tetragonal In14GaBi (P4/mmm, tetragonal) by r2SCAN -> unscreened plasma energy of free electrons 7.41 eV, least unscreened plasma energy over polarisations 7.23 eV, lowest plasmon 11.19 eV, plasmonic quality −ε1/ε2 at 633 nm 1.9, sunlight absorbed by an opaque piece 11 %, daylight through a 10 nm film 14 %
tetragonal Ti4MnAl3 (P4/mmm, tetragonal) by r2SCAN -> unscreened plasma energy of free electrons 2.80 eV, least unscreened plasma energy over polarisations 1.81 eV, lowest plasmon 16.47 eV, sunlight absorbed by an opaque piece 44 %, daylight through a 10 nm film 20 %, width of hyperbolic range 0.00 eV
hexagonal RbTaTe3 (P6_3/mmc, hexagonal) by r²SCAN+rVV10 -> resistivity times mean free path along worst axis 79.1 ×10⁻¹⁶ Ω m²
FrFe2S3 (Cmcm) by r²SCAN+rVV10 -> energy above hull 0.0 meV/atom, density 4.64 g/cm³, formation energy with spin-orbit coupling -0.932 eV/atom
SrLa5Sn3 (P63/mcm) by r2SCAN -> bulk modulus 45 GPa
orthorhombic Rb2ZrSeS2 (Cmcm, orthorhombic) by r²SCAN+rVV10 -> elastic constant (C44) 17.1 GPa, elastic constant (C55) 6.9 GPa, elastic constant (C66) 7.1 GPa
orthorhombic GaCr3N2 (Cmcm, orthorhombic) by r2SCAN -> log moment slope with log volume 0.82, hydrostatic bulk modulus 174 GPa
tetragonal Y2Au2Bi (P4/mbm, tetragonal) by r²SCAN+rVV10 -> states at the Fermi level per eV per atom of its element (Y 4d) 0.54, states at the Fermi level per eV per atom of its element (Au 5d) 0.042, states at the Fermi level per eV per atom of its element (Bi 6s) 0.053, states at the Fermi level per eV per atom of its element (Bi 6p) 0.46
orthorhombic Co5Pt (Cmmm, orthorhombic) by r2SCAN -> elastic constant (C44) 146 GPa, elastic constant (C55) 148 GPa, elastic constant (C66) 150 GPa
orthorhombic Sr(OH)2 (Pnma, orthorhombic) by r2SCAN -> bulk over shear modulus 1.83, longitudinal sound speed 4.65 km/s, transverse sound speed 2.61 km/s, mean sound speed 2.91 km/s, Debye temperature 382 K, minimum lattice thermal conductivity 1.1 W/(m K)
rhombohedral Na2IrTeO6 (R3, rhombohedral) by r2SCAN -> mean electron effective mass 11.00 m_e
rhombohedral HfNbCN (R3m, rhombohedral) by r2SCAN -> mean Bader charge (Hf) 2.09 e, mean Bader charge (Nb) 1.82 e, mean Bader charge (C) -2.06 e, mean Bader charge (N) -1.85 e
orthorhombic SrCaGa (Pnma, orthorhombic) by r2SCAN -> states at the Fermi level 0.67 per eV per atom
monoclinic CaCu2In2 (C2/m, monoclinic) by r2SCAN -> elastic constant (C46) 1.3 GPa
hexagonal Mg5Ga2Al (P6_3/mmc, hexagonal) by r2SCAN -> absorption of a small sphere in water (400 to 700 nm) 7.4 μm²/μm³, absorption of a small sphere in water (700 to 1350 nm) 4.1 μm²/μm³
monoclinic Cs5N2I4 (P2/m, monoclinic) by r²SCAN+rVV10 shifted to the HSE06 gap -> refractive index at 589 nm (along b) 1.74, refractive index at 589 nm (at 16° from a) 1.83, refractive index at 589 nm (at 15° from c) 1.85